Calculated properties

BiSiSe3 (space group R-3), substitutional P impurity at the Se site (PSe), growth conditions most conducive to defect formation
functional: r²SCAN+rVV10 with HSE06 band edges
formation energy (E_F = E_g/2): 0.41 eV

Ba2Ca3Mg2 (space group Cmmm), (010) slab, Ba-terminated, with Mg beneath
functional: r²SCAN
WF: 2.5 eV

D0c Pt3Al
functional: r²SCAN
DOS at E_F with SOC: 0.51 per eV per atom
cohesive energy E_c including the spin-orbit interaction: 5.46 eV/atom

Ru2Ge3 (space group Pbcn), (110) surface, ending in Ge over Ge and Ge, from the bulk band edges
functional: HSE06
conduction band minimum below the vacuum level: 3.6 eV

Np(P2S6)2 (space group I4_1/a), (100) slab, PS-terminated, with S beneath, from the bulk band edges
functional: r²SCAN
conduction band minimum below the vacuum level: 5.4 eV

Sr2Hf3O8 (space group C2/m), interstitial H
functional: HSE06
trap level E_t − E_v (1+/1-): 4.31 eV
trap depth E_c − E_t (1+/1-): 1.64 eV

Sc3Ni8Rh (space group R3m), Ni migration by the vacancy mechanism, path: the easiest
functional: r²SCAN on a learned potential's paths
E_mig: 1.09 eV

BaCl2·H2O (space group Pnma), O vacancy
functional: r²SCAN with HSE06 band edges
remark: further charges may be stable
trap level E_t − E_v (2+/0): 1.83 eV
trap depth E_c − E_t (2+/0): 4.78 eV